PET-OMat-S (machine-learned potential) run on CrMn2Ni (space group P4/mmm) (remark: without LO-TO splitting) finished: highest optical phonon frequency at Γ = 256 1/cm
DFT (PBEsol) run on Li2CdGeSe2Te2 (space group Fmm2), under biaxial strain of +2% in the (010) plane, other dimensions fixed (remark: without LO-TO splitting) finished: highest optical phonon frequency at Γ = 350 1/cm
DFT (PBEsol) run on Rb2LiIrBr6 (space group P-3m1), (11-20) plane strained biaxially by +1.2% (remark: without LO-TO splitting) finished: highest optical phonon frequency at Γ = 266 1/cm
GFN1-xTB (tight binding) run on Ge6SiC (space group P3m1), (0001) plane strained biaxially by +1.5% (remark: without LO-TO splitting) finished: highest optical phonon frequency at Γ = 541 1/cm